{"formula": "the reaction BHF2* → BHF* + F* on W(110)", "xc": "harmonic transition-state theory on RPBE//rev-vdW-DF2", "log10(k1/s⁻¹), forward step, T = 200 °C": 10.9, "log10(k1/s⁻¹), forward step, T = 300 °C": 11.3, "log10(k1/s⁻¹), forward step, T = 400 °C": 11.6, "log10 of the reverse rate coefficient in s⁻¹ per surface site at 300 °C, for unit coverages of the reacting species": 7.1, "log10 of the fraction of gas-phase collisions with the surface that lead to reaction at 300 °C": -0.6}
{"formula": "reaction Ti(HN(CH3)2)(N(CH3)2)2Cp(NH)* → Ti(N(CH3)2)2Cp(NH)* + HN(CH3)2* on N/Ti-terminated TiN(100)", "xc": "harmonic transition-state theory on RPBE//rev-vdW-DF2", "remark": "the barrier may be far too high, as the path may not begin at the reactant's lowest pose", "log10(k1/s⁻¹), forward step, T = 200 °C": 8.5, "log10(k1/s⁻¹), forward step, T = 300 °C": 9.5, "log10(k1/s⁻¹), forward step, T = 400 °C": 10.2, "log10 of the reverse rate coefficient in s⁻¹ per surface site at 300 °C, for unit coverages of the reacting species": 4.6}
{"formula": "reaction Ru(chd)(CO)3* → Ru(CO)3* + chd* on Ru(0001) precovered with 7.5 O per nm²", "case": "1.59 nm² cell, chd: 1,3-cyclohexadiene", "xc": "harmonic transition-state theory on rev-vdW-DF2", "remark": "this method missed its lab check on clean surfaces' barriers; only an estimate, as no saddle converged; may be too fast, as any rise to the separated fragments isn't counted", "log10(k1/s⁻¹), forward step, T = 200 °C": -9.0, "log10(k1/s⁻¹), forward step, T = 300 °C": -4.5, "log10(k1/s⁻¹), forward step, T = 400 °C": -1.3, "log₁₀ of the reaction probability per gas-surface collision at 300 °C, without blocking by the layer": -2.8}
{"formula": "dissociation of adsorbed cyclo[C(CH2CH3)(SiH)CHCHCHCH] into adsorbed EtCp and SiH on the Si-terminated (111) surface of CoSi2", "xc": "harmonic transition-state theory on r2SCAN+rVV10//rev-vdW-DF2", "remark": "the same calculation in rev-vdW-DF2 missed its lab check on barriers; the barrier may be too low, as DFT didn't follow the whole path", "log10(k1/s⁻¹), forward step, T = 200 °C": 5.1, "log10(k1/s⁻¹), forward step, T = 300 °C": 6.4, "log10(k1/s⁻¹), forward step, T = 400 °C": 7.2, "log10 of the reverse rate coefficient in s⁻¹ per surface site at 300 °C, for unit coverages of the reacting species": 1.6}
{"formula": "dissociation of adsorbed CH2CHCH2 into adsorbed CH2CHCH and H on the Co/Si-terminated CoSi(100) surface", "xc": "harmonic transition-state theory on optB88-vdW//rev-vdW-DF2", "remark": "the same calculation in rev-vdW-DF2 missed its lab check on barriers; the barrier may be too low, as DFT didn't follow the whole path", "log10(k1/s⁻¹), forward step, T = 200 °C": 1.8, "log10(k1/s⁻¹), forward step, T = 300 °C": 4.0, "log10(k1/s⁻¹), forward step, T = 400 °C": 5.5, "log10 of the reverse rate coefficient in s⁻¹ per surface site at 300 °C, for unit coverages of the reacting species": 8.0}
{"formula": "reaction AlCpCl* → AlCl* + (Cp)* on Al/Co-terminated CoAl(110)", "xc": "harmonic transition-state theory on r2SCAN+rVV10//rev-vdW-DF2", "remark": "the same calculation in rev-vdW-DF2 missed its lab check on barriers; the slab's lower magnetic state isn't used", "log10(k1/s⁻¹), forward step, T = 200 °C": 7.1, "log10(k1/s⁻¹), forward step, T = 300 °C": 8.2, "log10(k1/s⁻¹), forward step, T = 400 °C": 9.0, "log10 of the reverse rate coefficient in s⁻¹ per surface site at 300 °C, for unit coverages of the reacting species": 10.0}
{"formula": "reaction cyclo[CCHCHCHCH]* → cyclo[CCCHCHCH]* + H* on Si-terminated C49-TiSi2(021) (axes a < c < b)", "xc": "harmonic transition-state theory on rev-vdW-DF2", "remark": "this method missed its lab check on barriers", "log10(k1/s⁻¹), forward step, T = 200 °C": 11.3, "log10(k1/s⁻¹), forward step, T = 300 °C": 11.6, "log10(k1/s⁻¹), forward step, T = 400 °C": 11.8, "log10 of the reverse rate coefficient in s⁻¹ per surface site at 300 °C, for unit coverages of the reacting species": 7.9}
{"formula": "CHCHC* → CHC* + CH* on Mo(110)", "xc": "harmonic transition-state theory on rev-vdW-DF2", "remark": "this method missed its lab check on barriers", "log10(k1/s⁻¹), forward step, T = 200 °C": 9.2, "log10(k1/s⁻¹), forward step, T = 300 °C": 9.9, "log10(k1/s⁻¹), forward step, T = 400 °C": 10.3, "log10 of the reverse rate coefficient in s⁻¹ per surface site at 300 °C, for unit coverages of the reacting species": 1.4}
{"formula": "decomposition of surface-bound AlH(CH3)2Cl to surface-bound AlH(CH3)Cl and CH3 on aluminum-terminated Al3Ta(110)", "xc": "harmonic transition-state theory on rev-vdW-DF2", "remark": "this method missed its lab check on barriers", "log10(k1/s⁻¹), forward step, T = 200 °C": 5.4, "log10(k1/s⁻¹), forward step, T = 300 °C": 6.4, "log10(k1/s⁻¹), forward step, T = 400 °C": 7.1, "log10 of the reverse rate coefficient in s⁻¹ per surface site at 300 °C, for unit coverages of the reacting species": 3.3}
{"formula": "CH2CHCO* + O* -> CHCHCO* + OH* on Rh (111)", "xc": "harmonic transition-state theory on RPBE//rev-vdW-DF2", "log10(kf/s⁻¹) at 200 °C, per site at unit coverages": -1.3, "log10(kf/s⁻¹) at 300 °C, per site at unit coverages": 1.3, "log10(kf/s⁻¹) at 400 °C, per site at unit coverages": 3.1, "log10 of the reverse rate coefficient in s⁻¹ per surface site at 300 °C, for unit coverages of the reacting species": 4.1}
{"formula": "dissociation of HCN* into CN* and H* on the Si-terminated TiSi(210) surface (lattice parameters b < c < a)", "xc": "harmonic transition-state theory on rev-vdW-DF2", "remark": "this method missed its lab check on barriers", "log10(k1/s⁻¹), forward step, T = 200 °C": 4.1, "log10(k1/s⁻¹), forward step, T = 300 °C": 5.7, "log10(k1/s⁻¹), forward step, T = 400 °C": 6.9, "log10 of the reverse rate coefficient in s⁻¹ per surface site at 300 °C, for unit coverages of the reacting species": 7.1, "log10 of the fraction of gas-phase collisions with the surface that lead to reaction at 300 °C": 0.0}
{"formula": "CH3NCHC(CH2)OH(ads) → CH3NCHC(CH2)O(ads) + H(ads) on Ni-terminated δ-Ni2Si(100) (axes b < a < c)", "xc": "harmonic transition-state theory on RPBE//rev-vdW-DF2", "log10(k1/s⁻¹), forward step, T = 200 °C": 3.4, "log10(k1/s⁻¹), forward step, T = 300 °C": 5.0, "log10(k1/s⁻¹), forward step, T = 400 °C": 6.1, "log10 of the reverse rate coefficient in s⁻¹ per surface site at 300 °C, for unit coverages of the reacting species": 5.0, "log10 of the fraction of gas-phase collisions with the surface that lead to reaction at 300 °C": -6.9}
{"formula": "reaction SiCl* + H* → HCl* + Si* on Ru/Si-terminated CsCl-type RuSi(110)", "xc": "harmonic transition-state theory on RPBE//rev-vdW-DF2", "log10(kf/s⁻¹) at 200 °C, per site at unit coverages": -4.2, "log10(kf/s⁻¹) at 300 °C, per site at unit coverages": -1.2, "log10(kf/s⁻¹) at 400 °C, per site at unit coverages": 0.9, "log10 of the reverse rate coefficient in s⁻¹ per surface site at 300 °C, for unit coverages of the reacting species": 12.0}
{"formula": "SiF3CH3* → SiF2CH3* + F* on the Si-terminated tetragonal WSi2(112) surface", "xc": "harmonic transition-state theory on r2SCAN+rVV10//rev-vdW-DF2", "remark": "the same calculation in rev-vdW-DF2 missed its lab check on barriers", "log10(k1/s⁻¹), forward step, T = 200 °C": 2.5, "log10(k1/s⁻¹), forward step, T = 300 °C": 4.1, "log10(k1/s⁻¹), forward step, T = 400 °C": 5.3, "log10 of the reverse rate coefficient in s⁻¹ per surface site at 300 °C, for unit coverages of the reacting species": -3.6, "log10 of the fraction of gas-phase collisions with the surface that lead to reaction at 300 °C": -8.7}
{"formula": "reaction Rh(Me-amd)(CO)* → Rh(Me-amd)* + CO* on Al/Rh-terminated RhAl(110)", "case": "Me-amd: N,N'-dimethylacetamidinate", "xc": "harmonic transition-state theory on r2SCAN+rVV10//rev-vdW-DF2", "remark": "the same calculation in rev-vdW-DF2 missed its lab check on barriers", "log10(k1/s⁻¹), forward step, T = 200 °C": 4.6, "log10(k1/s⁻¹), forward step, T = 300 °C": 6.1, "log10(k1/s⁻¹), forward step, T = 400 °C": 7.1, "log10 of the reverse rate coefficient in s⁻¹ per surface site at 300 °C, for unit coverages of the reacting species": 10.8}
{"formula": "SiH2F2* dissociation to SiH2F* + F* at the (211) surface of iridium", "xc": "harmonic transition-state theory on r2SCAN+rVV10//rev-vdW-DF2", "remark": "the same calculation in rev-vdW-DF2 missed its lab check on barriers; it probably has a faster way to split", "log10(k1/s⁻¹), forward step, T = 200 °C": 6.1, "log10(k1/s⁻¹), forward step, T = 300 °C": 7.0, "log10(k1/s⁻¹), forward step, T = 400 °C": 7.7, "log10 of the fraction of gas-phase collisions with the surface that lead to reaction at 300 °C": -4.4}